Calculated properties

Task: estimate the PBEsol result for the (100) surface of SrPd2P4 in I4/mmm (3.4 Å film).
Answer: density of states within about 0.2 eV of the Fermi level 0.296 states/eV per atom

Q: What does PBEsol+DMFT give for S substituting for O (next to 2 Fe) in Ba3ZrFe2O9 in P-3m1 (11.1% S)?
A: The largest lasting moment of a d shell in the paramagnet is 3.927 μB and the largest instantaneous moment of a d shell is 4.067 μB.